hexagonal cadmium sulphide, Si(i) by DFT-HSE06 (remark: the guest may have taken a host atom's site) → r_min(Si–S), charge state q = +4 2.13 angstrom
isolated neutral In–Au diatomic system, lowest state identified, spin-unrestricted SCF by scalar-relativistic r2SCAN → net unpaired electron count at an internuclear distance of 0.4 Å 0.00, net unpaired electron count at an internuclear distance of 0.45 Å 0.00, net unpaired electron count at an internuclear distance of 0.5 Å 2, net unpaired electron count at an internuclear distance of 0.7 Å 2, net unpaired electron count at an internuclear distance of 0.8 Å 2, net unpaired electron count at an internuclear distance of 0.9 Å 2
bulk GaAs (F-43m) in which 3.7% of the arsenic sites are occupied by selenium (impurity density 8.1×10²⁰ cm⁻³), neutral dopants in a periodic supercell, undoped r2SCAN lattice parameters by DFT-r2SCAN (remark: the same calculation in HSE06 missed its lab check) → relative SOC correction to m_opt for the undoped host with rigid bands at the same electron concentration n 0.0 %
rutile TiO2 codoped with 1 Ba_Ti and 2 Ta_Ti per 8 f.u., minimum-energy configuration among those examined, no residual stress, sp. gr. Cm, rutile parent-cell axes (a ≤ b) by DFT (LDA) (remark: the same calculation in r2SCAN+rVV10 missed its lab check; the rutile cell is probably only metastable; the rutile cell is partly reconstructed; undoped rutile TiO2 comes out much too soft) → frequency of the soft mode polarized along a 42 cm^-1, soft phonon frequency for polarization along b 42 cm^-1, wavenumber of the soft transverse optical phonon polarised along c 139 cm^-1, soft-mode fraction of the ionic dielectric constant along a 0.14, soft-mode fraction of the ionic dielectric constant along b 0.14, Δε_soft/ε_ion along c 0.11
CF2 on clean Cu2O(111), coverage 0.81 per nm², reacted: split into CF (on Cu and O) and F (on Cu), 1 C-F bond opened by HSE06-D3//r2SCAN+rVV10 (remark: not checked against measurements; other products may be lower) → energy of reactive adsorption from the gas phase, negative for exothermic adsorption -3.00 eV
InGaZnO4 (amorphous, low density, 5.24 g/cm³), In atom (neighbours O at 2.00, 2.03, 2.15 and 2.20 Å; nearest metal Zn at 3.11 Å; 2.33 Å from the defect) at an O vacancy (charge +2; the missing O was bonded to 1 In, 1 Ga and 1 Zn; nearest metals In at 2.3 Å, Zn at 2.4 Å, Ga at 2.8 Å, In at 3.1 Å and Ga at 3.4 Å) by LAK ΔSCF on r2SCAN geometries (remark: not checked against measurements; a learned potential made the glass; without the cell's charged background, about 0.2 eV higher per unit of positive charge) → indium 3d core-level binding energy minus its mean value in the film without defects 1.17 eV
Rh(C2H4)2Cp adsorbed on Rh(111) precovered with 5.7 NH per nm², A = 1.57 nm² by r2SCAN+rVV10//rev-vdW-DF2 (remark: the same calculation in rev-vdW-DF2 missed its lab check on clean surfaces; the slab's lower magnetic state isn't used; it binds differently on the clean surface) → coverage-induced change in adsorption energy from the clean surface (positive if weaker) 0.72 eV
gas-phase reaction Cu(hfac)(PMe3) → Cu(hfac) + PMe3, hfac: hexafluoroacetylacetonato by a collision-limit estimate on r2SCAN-D4//PBE0-D3(BJ) (remark: not checked against measurements) → log10 of an upper bound on the high-pressure rate constant in s⁻¹ at 200 °C -6.6, log10 of an upper bound on the high-pressure rate constant in s⁻¹ at 300 °C -2.3, log10 of an upper bound on the high-pressure rate constant in s⁻¹ at 400 °C 0.7
amorphous SiO2 surface with an OH density of 4.1 nm⁻², reaction O-H* + HfCpCl3 → O-Hf(C5H5)Cl2* + HCl (HfCpCl3 = trichloro(cyclopentadienyl)hafnium), lateral cell area 1.45 nm², under 10 Pa of gas by transition-state theory on r2SCAN+rVV10 (remark: this method missed its lab check on sticking probabilities; a lower path may exist; one patch of a glass that a learned potential made; the slab has a lower form) → k_B T² d ln k/dT for the reaction from the adsorbed state at 250 °C 0.58 eV, log10 of the pre-exponential factor for the reaction from the adsorbed state in s⁻¹ at 250 °C 12.6, log10 of the surface reaction rate constant relative to the adsorbed state, k in s⁻¹, T = 250 °C 7.1, log10(k_−1/s⁻¹) for the reverse step at 250 °C 8.1, log10 of the reaction probability at 250 °C -2.2
short-circuited Ag(001)/PbTiO3(001)/Ag(001) capacitor with a tetragonal P4mm film, 17 cation planes thick, ending in PbO, fcc Ag strained to fit the film, abrupt single-domain model, planes counted from the interface that the polarization points away from by r2SCAN+rVV10 (remark: not checked against measurements; the electrode is strained by up to 5.0%) → layer-projected DOS at the Fermi energy, cation layer 7 1.1e-05 per eV per cation, layer-projected DOS at the Fermi energy, cation layer 8 5.6e-06 per eV per cation, layer-projected DOS at the Fermi energy, cation layer 9 1.5e-05 per eV per cation, layer-projected DOS at the Fermi energy, cation layer 10 7.9e-06 per eV per cation, layer-projected DOS at the Fermi energy, cation layer 11 0.00012 per eV per cation, layer-projected DOS at the Fermi energy, cation layer 12 0.00023 per eV per cation
HfO2-on-SiO2 dielectric stack on the (110) surface of silicon, O atom (bonded to 2 Si at 1.63 Å with an angle of 135°; 1.6 Å into the amorphous SiO2 from the Si/SiO2 interface at the channel's upper face) in a stack by r2SCAN ΔSCF on HSE06 geometries (remark: atoms' shifts narrowly missed their lab check; one small model of the interface) → O 1s CLS (ref. mean BE inside a-SiO2 on the upper channel surface) -0.57 eV
amorphous Al2O3 with 7.2 OH per nm², MoCl5 adsorbed on a full inhibitor layer of dichlorodimethylsilane (bound by SiMe2Cl2 + H* → SiC2H6Cl* + HCl; 3.6 per nm²), less one molecule per cell,, 1.11 nm² cell by transition-state theory on r2SCAN+rVV10 (remark: not checked against measurements; one patch of a glass that a learned potential made; the slab has a lower form; with estimated vibrations) → molecular desorption activation energy from the local Arrhenius slope at 400 °C 0.50 eV, log10 of the desorption prefactor of the molecularly adsorbed species in s⁻¹ at 400 °C 16.5, lg(k_des/s⁻¹), molecular desorption, T = 250 °C 11.7, lg(k_des/s⁻¹), molecular desorption, T = 400 °C 12.8
Sc3RuC4 [C2/m], r2SCAN structure, axes b < c < a by DFT-HSE06 → ρλ product (constant mean free path, from the direction-averaged conductivity) 31.8 ×10⁻¹⁶ Ω m²
L12 Pt3Ag [Pm-3m], after r2SCAN structural relaxation by r2SCAN with spin–orbit coupling → ⟨v_F⟩ 4.67 ×10⁵ m/s
wurtzite BeO with 50% Zn on the cation sublattice, fully relaxed, single Be24Zn24O48 SQS, single domain by DFT-PBEsol (remark: not checked against measurements) → elastic constant C11 263 GPa, elastic constant C12 123 GPa, elastic constant C13 110 GPa, elastic constant C33 290 GPa, elastic constant C44 66 GPa
β-Si3N4(0001) with 6.0 NH2 and 6.0 NH per nm², band of the scissor of NH2 bonded to Si (5 modes per cell) at the reacting site before the step N-H* + Hf(NMe2)4 → N-Hf(NMe2)3* + HNMe2, 1.5 nm² cell by DFT-PBEsol (remark: such values missed their lab check in r2SCAN+rVV10) → mean harmonic wavenumber weighted by IR intensity 1444 cm^-1